r2SCAN+rVV10 run on SrPb2O2I2 [C2/m] finished: shortest bond length from I to its first coordination sphere = 3.239 Å, longest center-to-vertex distance in the I coordination polyhedron = 3.239 Å